Computed values

Within SevenNet-0 (machine-learned potential), ordered AlSb$_{0.75}$P$_{0.25}$ (space group Amm2) (Ima2-ordered) is found to have an energy of formation of -0.24 eV per atom.